pyrite-type palladium diantimonide | r²SCAN | spectrally averaged (700–1350 nm) volume-normalised absorption of a small nanosphere in water: 2.7 μm² per μm³ | spectrally averaged (400–700 nm) volume-normalised absorption of a small nanosphere in water: 9.4 μm² per μm³
Sn3Se2Br2 (space group P21/m) | r²SCAN+rVV10 | formation enthalpy: -0.60 eV per atom
B4 magnesium sulfide | GGA-PBEsol | calculated bandgap energy: 3.31 eV
Ca2Zn2I (space group P63/mmc) | r²SCAN+rVV10 | majority-minus-minority spin polarisation of the current: 0.0 % | rms group velocity of electrons at the Fermi energy: 5.49 10⁵ m/s | minimum plasma frequency over all directions: 0.71 eV | ρ × λ: 23.6 10⁻¹⁶ Ω m² | ρ_0λ along the optimal transport axis: 16.2 10⁻¹⁶ Ω m² | highest ρλ among the transport axes: 262.3 10⁻¹⁶ Ω m²
LiFe2P2 (space group I4/mmm) | r²SCAN | formation enthalpy: -0.47 eV per atom
Rh2GaAl (space group No. 123) | phonons alone in PBEsol, at 300 K | electron mean free path λ (300 K): 31.9 nm
sodium orthotantalate (space group No. 15) | r²SCAN+rVV10 | crystallographic density D_x: 5.52 g/cm3 | energy above the convex hull of competing phases: -103 meV atom⁻¹ | atomization energy per atom: 5.44 eV per atom
(HF)4(NF3) (space group P1) | optB86b-vdW | calculated bandgap energy: 6.66 eV
Na2TlAgF6 (space group No. 146) | HSE | calculated smallest direct gap: 3.55 eV | crystallographic density D_x: 5.11 g/cm3 | energy above the convex hull of competing phases: -1 meV atom⁻¹
LuCrB4 (space group No. 55) | r²SCAN | magnetic moment: 0.00 μB per atom
RbCuO2 (space group No. 63), start: r²SCAN | G0W0@r²SCAN | lowest direct QP gap from one-shot GW starting from r2SCAN: 3.67 eV | energy difference between the lowest direct and fundamental quasiparticle gaps (G₀W₀, r²SCAN starting point): 0.39 eV
BaAuSi (space group No. 194) | r²SCAN | atomic volume: 27.2 Å³ per atom
RbAsSe2 (space group Cc) | r²SCAN+rVV10 | crystallographic density D_x: 3.96 g/cm3 | energy above the convex hull of competing phases: 23 meV atom⁻¹ | atomization energy per atom: 3.02 eV per atom
Ba2Mg2Hg (space group I4/mmm) | r²SCAN | formation enthalpy: -0.13 eV per atom
KBiF4 (space group No. 166) | GGA-PBEsol | magnetic moment: 0.00 μB per atom
Sr2Pd2GeP (space group No. 187) | r²SCAN+rVV10, for the best-conducting or the mean polarisation | first plasmon energy E_p (best-conducting or mean polarisation): 3.53 eV
calcium chloride iodide (space group No. 198) | the Bethe-Salpeter equation (on r²SCAN's bands) | lowest singlet exciton binding energy from the Bethe–Salpeter equation: 1.062 eV | E(first bright exciton) − E(S_1): 0.000 meV | offset above S_1 of the lowest singlet exciton that is not optically dark: 0.000 meV | total oscillator strength of the lowest bright exciton: 1.59 per nm³ | lowest bright exciton oscillator strength for optimally polarised light: 1.6 per nm³ | singlet–triplet energy gap ΔE_ST: 100.6 meV
LiZrPtTl (space group F-43m) | r²SCAN+rVV10 | energy above the convex hull of competing phases: 68 meV atom⁻¹
RhPo2 (space group No. 205) | r²SCAN | crystallographic density D_x: 11.25 g/cm3 | energy above the convex hull of competing phases: 36 meV atom⁻¹ | atomization energy per atom: 3.50 eV per atom | total density of states (TDOS) at E_F: 0.65 per eV per atom
ThAu2Si2 (space group No. 139) | r²SCAN | crystallographic density D_x: 11.83 g/cm3 | energy above the convex hull of competing phases: 2 meV atom⁻¹ | atomization energy per atom: 4.98 eV per atom | total density of states (TDOS) at E_F: 0.30 per eV per atom
CoNi3Be4 (space group No. 229) | r²SCAN | crystallographic density D_x: 6.55 g/cm3 | energy above the convex hull of competing phases: -7 meV atom⁻¹ | atomization energy per atom: 4.67 eV per atom | total density of states (TDOS) at E_F: 0.14 per eV per atom
BiTe2 (space group P-3m1) | r²SCAN | rms group velocity of electrons at the Fermi energy: 4.84 10⁵ m/s | in-plane ⟨ω_p⟩ (r2SCAN): 3.33 eV
Sr2ScAsO6 (space group No. 164) | r²SCAN | crystallographic density D_x: 5.26 g/cm3 | energy above the convex hull of competing phases: 81 meV atom⁻¹ | atomization energy per atom: 5.59 eV per atom
Ac2O2(C4O4) (space group No. 12) | r²SCAN+rVV10 | static k value: 10.5
CsSrPSe4 (space group No. 62) | r²SCAN+rVV10 | crystallographic density D_x: 4.28 g/cm3 | energy above the convex hull of competing phases: -22 meV atom⁻¹ | atomization energy per atom: 3.66 eV per atom
CaTaN2 (space group No. 227) | GGA-PBEsol | crystallographic density D_x: 8.78 g/cm3 | total density of states (TDOS) at E_F: 0.22 per eV per atom
Ca2CoGa4Ge2 (space group No. 139) | r²SCAN, for the best-conducting or the mean polarisation (remark: above a zero of ε1 at 0.64 eV that is too damped to count) | first plasmon energy E_p (best-conducting or mean polarisation): 14.53 eV
sulvanite-type copper tantalum sulfide | r²SCAN | electron density-of-states effective mass: 2.929 m_0 | smallest principal value of the conduction-band effective mass tensor: 1.272 m_0 | largest principal value of the conduction-band effective mass tensor: 1.272 m_0 | interband spacing to the next-higher band at the electron band edge: 0.70 eV | hole density-of-states effective mass: 2.467 m_0 | m_h* along the lightest direction: 1.022 m_0
Li7AuN2 (space group No. 65) | HSE | calculated smallest direct gap: 0.29 eV
potassium tetrachloroiodate (space group No. 124) | HSE | calculated smallest direct gap: 3.18 eV
Al3Si5P2 (space group No. 119) | r²SCAN | formation enthalpy: -0.22 eV per atom
1T-hafnium diselenide (space group No. 164) | r²SCAN+D4 | lowest directional κ_L at room temperature (r2SCAN, phonon BTE): 1.55 W/(m K) | ratio of coherence conductivity κ_c to total lattice thermal conductivity κ_L at room temperature (BTE with the r2SCAN functional): 1 % | mode-averaged phonon linewidth normalized by frequency at room temperature in r2SCAN with van der Waals corrections: 2.9 % | lattice thermal conductivity anisotropy κ_max/κ_min at room temperature (dispersion-corrected r2SCAN): 7.4 | phonon MFP at 50% of cumulative κ_L at room temperature from the Boltzmann transport equation with r2SCAN: 69.8 nm | isotopically pure average lattice thermal conductivity at room temperature (r2SCAN, BTE): 8.26 W/(m K)